Calculated properties

With r²SCAN, we obtain for substitutional Si on the C site in monoclinic disilver carbonate (1 of 6 replaced) a substitution energy of -3.39 eV. Calculations on substitutional I on the Se site in orthorhombic SnCdCu2S2Se2 in Fmm2, #42 (1 of 8 replaced) with PET-OMat-S (machine-learned potential) yield a substitution energy of 0.66 eV. With r²SCAN, we obtain for Se substituting for Cl in MgInCl3 in Pm-3m (1 in 24) (remark: doubtful: the cell's symmetry or starting geometry may have kept it from a lower structure) a substitution energy of 2.84 eV. With SG4, we obtain for substitutional Sc on the Hf site (8-fold site) in hexagonal Hf5Ge3 in P63/mcm, #193 (1 of 20 replaced) (remark: doubtful: it includes the strain energy of another functional's geometry) a substitution energy of -0.08 eV. Calculations on substitutional In on the Hg site (site 4 of 4) in monoclinic Zn3Hg4Te7 in Cm, #8 (1 of 12 replaced) with PET-OMAD-S (machine-learned potential) yield a substitution energy of -0.28 eV. With GGA-PBEsol, we obtain for substitutional Ge on the Si site (site 4 of 4) in monoclinic NiPdHf2Si4 in Pm, #6 (1 of 16 replaced) a substitution energy of 0.16 eV. Calculations on Au substituting for Ni (12-fold site) in ZrNi12 in C2/m (1 in 24) with MACE-MPA-0 (machine-learned potential) yield a substitution energy of 0.56 eV. Calculations on Y substituting for Ti in Ti2C in Fd-3m (1 in 32) with HSE yield a substitution energy of 1.87 eV. With GGA-PBEsol, we obtain for substitutional K on the Sr site in tetragonal AuIrSr2C in P4/mmm, #123 (1 of 12 replaced) a substitution energy of 1.79 eV. Calculations on substitutional In on the Mg site in tetragonal GaCuMg4 in I422, #97 (1 of 16 replaced) with GGA-PBEsol yield a substitution energy of -0.10 eV. Calculations on substitutional Te on the Se site (site 7 of 7) in trigonal ZrHf3SSe7 in P3m1, #156 (1 of 21 replaced) with rVV10 yield a substitution energy of 0.86 eV. Calculations on Cl substituting for Se (site 1 of 3) in Bi3AsSe3 in P21/m (1 in 12) with GGA-PBEsol (remark: doubtful: the cells may differ in a second way, such as a distortion that only some of them made, so their differences needn't come from the stated change) yield a substitution energy of -0.85 eV.